First-principles data

According to transition-state theory on rev-vdW-DF2//r2SCAN+rVV10, the reaction Si3H8(g) + H* → SiH3* + Si2H6(g) (exchange with a surface group; the molecule's Si atom gives one of its own H atoms to the leaving group, and takes the surface's) at a surface Si atom on H-terminated Si(001)-(2×1) with one subsurface P atom directly below the reaction site (2.36 nm² cell) (remark: not checked against measurements; its electronic state is in doubt; other bonds change too) has a lg(r/s⁻¹) per free surface site, gas → TS, 1 Torr, 400 °C of -6.3, a lg(r/s⁻¹) per free surface site, gas → TS, 1 Torr, 600 °C of -4.2, a lg(r/s⁻¹) per free surface site, gas → TS, 1 Torr, 800 °C of -2.9, a lg(r/s⁻¹) per free surface site, gas → TS, 1 Torr, 1000 °C of -2.0, a log₁₀ of the first-order rate constant for reaction from the adsorbed state, in s⁻¹, at 400 °C of 2.9 and a log₁₀ of the first-order rate constant for reaction from the adsorbed state, in s⁻¹, at 600 °C of 5.5.
According to r2SCAN with half a core hole, an O atom (neighbours Zn at 1.92 Å (which has 4 O), In at 2.07 Å (5 O), In at 2.20 Å (6 O)) in amorphous InGaZnO4 (cooled at 270 K/ps) (defect-free, quenched sample 1, 1 eV broadening, energy scale calibrated to ZnO's measured peak) (remark: not checked against measurements; a learned potential made the glass) has a σ_peak (O K-edge absorption, 1st of 2 peaks) of 1.12 Mb and a peak absorption cross section at the oxygen K edge (2nd peak out of 2) of 0.75 Mb.